Calculated properties

- ordered Cd0.5Zn0.5S (space group Pmn21): r2SCAN+D3(BJ) wavenumber of the lowest-lying optical phonon at the Brillouin zone centre (negative if imaginary) 46.82 1/cm, relative permittivity εr (electronic contribution, averaged over directions) 5.501, static refractive index n(0) averaged over directions 2.345